DFT results

According to RPBE, Ti-doped Σ9 (114)[11̄0] symmetric tilt grain boundary of fcc Rh (areal solute density 1/1.23 nm⁻²) (remark: the same calculation in r2SCAN missed its lab check) has a segregation energy from a substitutional site in bulk Rh (negative if bound) (most stable site) of -0.28 eV.